{"compound": "Be2ZnCdSe3Te", "space_group": "Pmm2", "method": "PBE+D3(BJ)", "remark": "doubtful", "direction-averaged hole mass m_h (harmonic mean) [mₑ]": 0.533}
{"compound": "triclinic ordered SnSe₀.₅S₁.₅", "space_group": "P1, no. 1", "method": "LDA", "direction-averaged hole mass m_h (harmonic mean) [mₑ]": 0.411, "energy relative to the composition-weighted average of SnS₂ and SnSe₂ in their I4̄2d forms [meV per atom]": 2.466}
{"compound": "tetragonal ordered HfGe₀.₅Si₀.₅O₄", "space_group": "I4̄, no. 82", "method": "PW91", "remark": "doubtful", "direction-averaged hole mass m_h (harmonic mean) [mₑ]": 1.504}
{"compound": "rhombohedral ordered Zn₀.₂₅Cd₀.₇₅Te₀.₂₅Se₀.₇₅", "space_group": "R3m, no. 160", "method": "PBEsol", "direction-averaged hole mass m_h (harmonic mean) [mₑ]": 0.164, "energy relative to the composition-weighted average of ZnCd₃Te₄ and ZnCd₃Se₄ in their P4̄3m forms [meV per atom]": 12.55}